Simulation summary

NaCuTe (P4/nmm), conduction-band electrons
functional: r²SCAN + SOC
(PF/τ)_max (300 K): 11 ×10¹⁰ W/(m K² s)
(PF/τ)_max (600 K): 41 ×10¹⁰ W/(m K² s)
(PF/τ)_max (900 K): 88 ×10¹⁰ W/(m K² s)

calcium carbonate (CaCO3) (P321), conduction-band electrons
functional: HSE06 + SOC
(PF/τ)_max (300 K): 6.1 ×10¹⁰ W/(m K² s)
(PF/τ)_max (600 K): 17 ×10¹⁰ W/(m K² s)
(PF/τ)_max (900 K): 24 ×10¹⁰ W/(m K² s)

ScP3O9 (Cc), electrons
functional: HSE06 + SOC
remark: The electrons are so heavy that they may hop rather than move in bands, which the calculation assumes
(PF/τ)_max (300 K): 5.5 ×10¹⁰ W/(m K² s)
(PF/τ)_max (600 K): 5.5 ×10¹⁰ W/(m K² s)
(PF/τ)_max (900 K): 4.8 ×10¹⁰ W/(m K² s)

BiInWO6 (P-31c), holes
functional: r²SCAN + SOC
(PF/τ)_max (300 K): 5.5 ×10¹⁰ W/(m K² s)
(PF/τ)_max (600 K): 14 ×10¹⁰ W/(m K² s)
(PF/τ)_max (900 K): 22 ×10¹⁰ W/(m K² s)

Li4SeO5 (C2/c), electrons
functional: HSE06 + SOC
(PF/τ)_max (300 K): 3.5 ×10¹⁰ W/(m K² s)
(PF/τ)_max (600 K): 9.4 ×10¹⁰ W/(m K² s)
(PF/τ)_max (900 K): 16 ×10¹⁰ W/(m K² s)

Ba3ZrTi2O9 (P-3m1), conduction-band electrons
functional: r²SCAN + SOC
(PF/τ)_max (300 K): 27 ×10¹⁰ W/(m K² s)
(PF/τ)_max (600 K): 66 ×10¹⁰ W/(m K² s)
(PF/τ)_max (900 K): 95 ×10¹⁰ W/(m K² s)

La3ZnAlS7 (P63), conduction-band electrons
functional: HSE06 + SOC
(PF/τ)_max (300 K): 10 ×10¹⁰ W/(m K² s)
(PF/τ)_max (600 K): 17 ×10¹⁰ W/(m K² s)
(PF/τ)_max (900 K): 21 ×10¹⁰ W/(m K² s)

HfZrO4 (P21/c), holes
functional: r²SCAN + SOC
(PF/τ)_max (300 K): 5.8 ×10¹⁰ W/(m K² s)
(PF/τ)_max (600 K): 16 ×10¹⁰ W/(m K² s)
(PF/τ)_max (900 K): 28 ×10¹⁰ W/(m K² s)